Al7P3As3Sb (space group Imm2) by AM05 (remark: doubtful) => hole eff. mass (directional harmonic avg.) 0.389 m_0
BSe (space group R-3m), at 2 GPa by r2SCAN+D4 => average electron effective mass 0.33 m_0
Pb5SnS3Te3 (space group P3m1), +2.4% uniaxial strain along [0001] by B3LYP => calculated electronic band gap 1.2 eV
SiGeO4 (space group I-4) by G0W0+BSE => median of the optical transition energies 12.22 eV
Cu3FePdNi3 (space group P4mm) by DFT-PBEsol => ρ_calc 9.629 g/cm^3, average nearest-neighbor distance ⟨d_NN⟩ 2.468 Å, cell parameter a 2.576 Å, cell length c 13.74 Å, average distance from the Cu site to its 12 nearest neighbors 2.522 Å
LaInS2 (space group R-3m), -3% biaxial strain in the (0001) plane by DFT-HSE06 => cell parameter a 4.118 Å, cell length c 22.87 Å, ρ_calc 4.714 g/cm^3, average nearest-neighbor distance ⟨d_NN⟩ 2.963 Å, minimum distance from S to its nearest neighbors 2.869 Å, distance from sulfur to the furthest atom in its first coordination sphere 3.243 Å
Na6CrS4 (space group P63mc) by PET-OMat-S (machine-learned potential) (remark: without LO-TO splitting) => top zone-centre optical mode 280 1/cm
Nb4Al (space group Fmmm) by DFT (LDA) => calculated electronic band gap 0.0 eV
CF4 (space group C2/c) by DFT (LDA) => average electron effective mass 1.33 m_0
CsAuHgO2 (space group Cmme) by DFT-PBEsol => lowest q = 0 optical phonon frequency ν_opt (minus sign if imaginary) -27.50 1/cm
Al5PSb4 (space group I-4) by TASK => hole eff. mass (directional harmonic avg.) 0.289 m_0
AgNa2VSe4 (space group I-42m) by DFT-r2SCAN => formation enthalpy -0.8 eV atom⁻¹